Simulation summary

According to r²SCAN+D4, bismuth dichloride [#68] has a highest ²⁰⁹Bi NQR frequency of 254.3 MHz.
According to DFT-HSE06, NaBeBN<sub>2</sub> [#69] has a computed E<sub>g</sub>^dir of 4.63 eV.
According to rev-vdW-DF2, SnI<sub>2</sub>Cl<sub>6</sub> [#44] has a mean atomic volume of 38 Å3/atom.
According to r²SCAN+D4, LiAl(CN2)2 [I-42d] has a min. optical phonon freq. of 39 cm-1, a highest phonon frequency at Γ with the non-analytical term correction of 2322 cm-1, a total hyperbolic bandwidth of 347 cm-1 and a lowest polar phonon frequency of 216 cm-1.
According to PBEsol, for one domain at 0 K, Li<sub>2</sub>CaSnS<sub>4</sub> [#121] has an unsigned longitudinal piezoelectric modulus d in the c direction of 0.0 pC/N.
At the DFT-r2SCAN level, LuYBi<sub>2</sub>O<sub>6</sub> [#146] shows a ΔE<sub>f</sub> of -2.5 eV atom⁻¹.
According to r²SCAN+rVV10, Tl2SrHfS4 [C2/c] has a mean atomic volume of 26 Å3/atom.
According to anisotropic Eliashberg theory in PBEsol, La<sub>2</sub>YbTh [#123] has a T<sub>c</sub> obtained by solving the anisotropic Eliashberg equations of 3.6 K.